First-principles data

monoclinic HfO2 (P21/c), Ba on Hf's site next to Sr on Hf's site, in its lowest form at each charge
functional: hybrid DFT (HSE06)
remark: the pair may not be bound; not checked against measurements
min eig(P$_{ij}$), elastic dipole tensor, q = -4, E$_F$ − E$_{VBM}$ = 0 (positive for expansion): 13.4 eV
elastic dipole P$_{mid}$ (intermediate eigenvalue, positive for outward expansion of the crystal), charge -4, E$_F$ = VBM: 41.9 eV
highest elastic dipole principal value for the defect with charge -4, Fermi level at the top of the valence band (expansion positive): 45.6 eV

HfSiO4 (I41/amd), B on Si's site next to F on O's site, in its lowest form at each charge
functional: HSEsol
remark: the supercell may bias an open shell's anisotropy; not checked against measurements
min eig(P$_{ij}$), elastic dipole tensor, q = +1, E$_F$ − E$_{VBM}$ = 0 (positive for expansion): -7.5 eV
elastic dipole P$_{mid}$ (intermediate eigenvalue, positive for outward expansion of the crystal), charge +1, E$_F$ = VBM: -7.2 eV
highest elastic dipole principal value for the defect with charge +1, Fermi level at the top of the valence band (expansion positive): 2.3 eV

wurtzite BeO (P63mc), B on Be's site next to Li on Be's site, in its lowest form at each charge
functional: hybrid DFT (HSE06)
remark: not checked against measurements
min eig(P$_{ij}$), elastic dipole tensor, q = +1, E$_F$ − E$_{VBM}$ = 0 (positive for expansion): 0.2 eV
elastic dipole P$_{mid}$ (intermediate eigenvalue, positive for outward expansion of the crystal), charge +1, E$_F$ = VBM: 4.2 eV
highest elastic dipole principal value for the defect with charge +1, Fermi level at the top of the valence band (expansion positive): 7.8 eV

hexagonal GaN, $\mathrm{Fe_{Ga}}$–$\mathrm{O_{N}}$ pair, in its lowest form at each charge
functional: hybrid DFT (HSE06)
remark: not checked against measurements
algebraically smallest eigenvalue of P$_{ij}$, the elastic dipole tensor, in the 0 charge state (positive if the crystal expands): 2.3 eV
median of the three elastic dipole tensor eigenvalues for the defect with charge 0 (positive when the crystal tends to expand): 3.9 eV
largest principal value of the elastic dipole tensor in charge state 0 (positive for lattice expansion): 4.1 eV